Computed values

According to DFT (PBEsol), neutral V(B) in BaCo₂B₂ (barium cobalt boride) [I4/mmm] (25-atom cell, from the pure elements) has a defect formation energy of 2.40 eV.
According to r2SCAN meta-GGA, the PdPt₅Ge₂Si (010) surface [Amm2] (11.4 Å film) has a mean distance to the nearest neighbour of 2.464 Å, a distance between the film's outermost nuclei of 9.751 Å and a shortest distance between two atoms of 2.391 Å.
According to r2SCAN meta-GGA, Al(Si) (site 3 of 3) in Ge₅Si₃C₆ [Cm] (1 in 9) has a lattice constant a of 5.589 Å, a lattice constant b of 3.227 Å, a lattice constant c of 19.94 Å, a mean distance from the doped site to its 3 nearest neighbours of 2.055 Å and a change in volume per atom of 0.910 %.
At the BLYP level, Ru substituting for Mg in MgGeAs2 [I-42d] (1 in 10) shows a calculated widest gap near the Fermi level of 0.425 eV and a calculated gap between filled and empty levels of 0.000 eV.
According to DFT-LDA, Ba₂Sr₃SnS₆ (barium strontium tin sulfide) [C2] (remark: doubtful: it includes the strain energy of another functional's geometry) has an energy of formation of -2.09 eV/atom.
According to PET-OMat-S (machine-learned potential), Cu3SbTe4 [I-42m] (remark: without LO-TO splitting) has a top optical phonon of 172 cm-1.
According to r2SCAN meta-GGA, the (100) surface of Sr3SiO [Pnma] (10.6 Å film) has an electron affinity of 1.61 eV.
According to HSE06 hybrid DFT, the BaGeAs (112̄0) surface [P6̄m2] (9.2 Å film) (remark: doubtful: it includes the strain energy of another functional's geometry) has a surface energy of 0.29 J/m2.